LAK on r2SCAN geometries gives an O atom (bonded to 3 In and 1 Zn at 2.11 to 2.15 Å) in amorphous mixed oxide of indium, gallium and zinc in the atomic proportions 3:2:1 (defect-free, melt-quenched sample 4) (remark: such values missed their lab check; a learned potential made the glass) a ¹⁷O quadrupolar coupling constant C_Q of 2.61 MHz. LAK on r2SCAN geometries predicts that an O atom (bonded to 4 Zn at 1.95 to 2.04 Å) in amorphous Ga-Zn oxide (Ga:Zn = 1:1) (defect-free, quenched sample 7) (remark: such values missed their lab check; a learned potential made the glass) has a ¹⁷O quadrupolar coupling constant C_Q of -2.73 MHz. LAK on r2SCAN geometries predicts that an O atom (bonded to 2 In and 2 Zn; 2.63 Å from the defect) at interstitial H (charge +1; as a hydroxyl; nearest metals Zn at 2.3 Å, Zn at 2.3 Å, Zn at 2.6 Å, Zn at 2.9 Å and In at 3.0 Å) in a-InZnO (In:Zn = 1:1) (remark: such values missed their lab check; a learned potential made the glass) has a ¹⁷O quadrupolar coupling constant C_Q of -1.30 MHz. LAK on r2SCAN geometries predicts that an O atom (bonded to 2 In and 1 Ga; 3.00 Å from the defect) at an O vacancy (charge 0; the missing O was bonded to 2 In and 1 Ga; nearest metals In at 1.6 Å, Ga at 1.6 Å, In at 2.3 Å, In at 3.2 Å and Ga at 3.5 Å) in a-InGaO (In:Ga = 3:1) (remark: such values missed their lab check; a learned potential made the glass) has a ¹⁷O quadrupolar coupling constant C_Q of 4.63 MHz. HSE06 on r2SCAN geometries predicts that an O atom (bonded to 2 In and 1 Zn; 2.88 Å from the defect) at an O vacancy (charge +2; the missing O was bonded to 2 Ga and 1 Zn; nearest metals Ga at 2.0 Å, Zn at 2.1 Å, Zn at 2.7 Å, Ga at 3.2 Å and Ga at 3.2 Å) in amorphous In-Ga-Zn oxide (In:Ga:Zn = 2:3:1) (remark: such values missed their lab check; a learned potential made the glass; includes a lasting rearrangement of the glass) has a ¹⁷O quadrupolar coupling constant C_Q of 6.72 MHz. LAK on r2SCAN geometries gives an O atom (bonded to 4 In; 3.91 Å from the defect) at an O vacancy (charge +2; the missing O was bonded to 3 In and 1 Zn; nearest metals Zn at 2.1 Å, In at 2.4 Å, In at 2.5 Å, In at 2.6 Å and In at 3.1 Å) in a-InZnO (In:Zn = 5:1) (remark: such values missed their lab check; a learned potential made the glass; the sign means little, as η is near 1) a ¹⁷O quadrupolar coupling constant C_Q of -1.09 MHz. HSE06 on r2SCAN geometries gives an O atom (bonded to 2 In and 1 Ga; 3.68 Å from the defect) at an O vacancy with one H 3.0 Å away (charge +1; as H on metal; the missing O was bonded to 2 In and 2 Ga; the metals nearest to the vacant site are In at 2.2 Å, Ga at 2.4 Å, Ga at 2.4 Å, In at 2.8 Å and Ga at 3.4 Å) in amorphous In-Ga oxide (In:Ga = 1:1) (remark: such values missed their lab check; a learned potential made the glass) a ¹⁷O quadrupolar coupling constant C_Q of 4.83 MHz. r2SCAN with semicore states predicts that an O atom (bonded to 3 Ga at 1.83 to 1.99 Å) in amorphous mixed oxide of indium, gallium and zinc in the atomic proportions 1:2:1 (defect-free, melt-quenched sample 6) (remark: such values missed their lab check; a learned potential made the glass) has a ¹⁷O quadrupolar coupling constant C_Q of 5.74 MHz.